Q: What does r²SCAN give for Ba₂EuReO₆ [I4/m]?
A: The atomic volume is 15.3 Å3/atom.

Task: estimate the r²SCAN result for YZnGa [Imm2].
Answer: atomic volume 20.1 Å3/atom